DFT results

[Ti(C2H4NO2)(OH)3(H2O)] (solvent: water), distorted octahedral, singlet, ligand bound by 1 amine N and 1 carboxyl O; ligand, in any protonation state: glycinate
functional: B3LYP-D4/C-PCM with no outer waters
maximum harmonic frequency ω_max: 3831 1/cm

the reaction RuO(acac)* → RuO* + acac* on Ru(10-11), acac: acetylacetonate
functional: rev-vdW-DF2
remark: DFT didn't follow the whole path
Ru-C separation at the saddle point for the dissociating bond: 4.41 Å
transition-state imaginary-mode wavenumber with immobile slab atoms, sign dropped: 30 1/cm
net Bader charge of the adsorbate at the transition state: -1.29 e
E_ZPE(TS) − E_ZPE(IS): 0.02 eV

gaseous GaMe(SH), name: methyl(sulfanyl)gallium
functional: r2SCAN-D4//ωB97X-D3(BJ)
remark: not checked against measurements
ionisation energy (vertical): 7.72 eV
AIE: 6.72 eV
vertical EA: 1.05 eV
adiabatic EA: 1.55 eV
vertical detachment energy (VDE) of the anion: 1.88 eV

gas-phase dissociative electron attachment e⁻ + GaCl2(OSiMe3) → GaCl2 + OSiMe3⁻
functional: PBE0-D3(BJ)//ωB97X-D3(BJ)
remark: not checked against measurements
thermochemical onset at 0 K: 1.51 eV

AlN (aluminum nitride), C incorporated on the N sublattice
functional: r²SCAN
QTAIM charge of the C atom with the defect in the +5 charge state: 0.58 e
QTAIM charge of the C atom with the defect in the +1 charge state: -2.03 e
QTAIM charge of the C atom with the defect in the 0 charge state: -2.56 e
QTAIM charge of the C atom with the defect in the -1 charge state: -3.10 e

CN adsorbed on Al/Sc-terminated Al3Sc(111), in-plane cell area 1.16 nm²
functional: rev-vdW-DF2
remark: the surface itself rearranges; at best metastable in rev-vdW-DF2; may be far too high, as forms that rebuild the surface were set aside
work function at a coverage of 10.3 per nm²: 6.33 eV

gaseous MgMe2, name: dimethylmagnesium
functional: r2SCAN-D4//ωB97X-D3(BJ)
remark: not checked against measurements
ionisation energy (vertical): 8.31 eV
AIE: 7.93 eV

a-InGaZnO4 model prepared by cooling at 270 K/ps, O atom (bonded to 1 In and 3 Zn at 1.96 to 2.22 Å), pristine, quenched model 6
functional: LAK on r2SCAN geometries
remark: such values missed their lab check; a learned potential made the glass; the sign means little, as η is near 1
¹⁷O NMR quadrupolar coupling parameter C_Q: -3.24 MHz

m-hafnia, As incorporated on the Hf sublattice, charge 0, spin 1/2, about C1 symmetry, nucleus: Hf with 7 O at 2.03 to 2.24 Å, 3.69 Å from the atom with the most spin
functional: HSE06
remark: this charge is never the stable one
net spin within the atom's Voronoi cell: 0.007 electrons
l = 1 component of the spin population in the atom's PAW sphere: 0.001 electrons
d contribution to the site's PAW-sphere spin magnetisation: 0.007 electrons

the reaction Ir(cyclo[C(CHCH3)CHCHCHCH])(CO)2* → Ir(CO)2* + cyclo[C(CHCH3)CHCHCHCH]* on Ir(111)
functional: harmonic transition-state theory on RPBE//rev-vdW-DF2
log10 of the forward rate constant in s⁻¹ at 200 °C: 6.1
log10 of the forward rate constant in s⁻¹ at 300 °C: 7.3
log10 of the forward rate constant in s⁻¹ at 400 °C: 8.2
common logarithm of the rate constant of the back reaction in s⁻¹ per site, at 300 °C and unit coverages: 2.8

CCCC(ads) → 2 C2(ads) on Al3Ta(110) with Al termination
functional: r2SCAN+rVV10//rev-vdW-DF2
remark: not checked against measurements
energy change of the surface reaction, each species adsorbed on its own: 0.36 eV

the gas-phase dissociation SiF3(OSiH3) → SiF2(OSiH3) + F
functional: B2GP-PLYP-D3(BJ)//ωB97X-D3(BJ)
remark: not checked against measurements
BDE at 0 K: 6.98 eV

wurtzite AlN with 25% Sc on the cation sublattice, (0001) film, in-plane biaxial strain +1%, a single quasi-random Al36Sc12N48 configuration
functional: LDA
remark: the same calculation in r2SCAN+rVV10 missed its lab check
electromechanical coupling coefficient k_t²: 25.5 %

the reaction Al(CH3CH(CH2)CH3)3Cl* → Al(CH3CH(CH2)CH3)2Cl* + CH3CH(CH2)CH3* on Al/Ir-terminated IrAl(110)
functional: rev-vdW-DF2
remark: this method puts whole depositions too far uphill; a bond is so stretched that an adsorbate may be little more than its pieces; an adsorbate has partly split
energy change of the surface reaction, each species adsorbed on its own: -1.35 eV

amorphous indium gallium zinc oxide with an atomic ratio of In:Ga:Zn = 1:1:4, O atom (bonded to 1 In and 3 Zn at 1.90 to 2.33 Å), pristine, quenched model 3
functional: r²SCAN
remark: such values missed their lab check; a learned potential made the glass
¹⁷O NMR quadrupolar coupling parameter C_Q: -0.97 MHz
η (EFG): 0.59

Nb–Tc pair (neutral atoms, isolated), lowest potential curve found, separated-atom asymptote set to zero
functional: scalar-relativistic CCSD(T)
remark: not checked against measurements; less sure, as one determinant describes the pair poorly
interaction energy at a separation of 1.8 Å: -4.854 eV
interaction energy at a separation of 2 Å: -4.913 eV